Simulation summary

Crystal  Symmetry  Functional  Remark  Energy of mixing from CsPbBr3 and CsPbCl3 in the Pm-3m structure [meV/atom]
CsPbBrCl2  P4/mmm, tetragonal  PET-MAD-S 1.6+D3(BJ) (machine-learned potential)  doubtful: the cell and its end members may not have kept one structure  1.896
Cs2Pb2Br5Cl  I4/mmm, tetragonal  r2SCAN+D3(BJ)  doubtful: it includes the strain energy of another functional's geometry  1.322
Cs2Pb2BrCl5  I4/mmm  MACE-MPA-0+D3(BJ) (machine-learned potential)  doubtful: the cell and its end members may not have kept one structure  0.958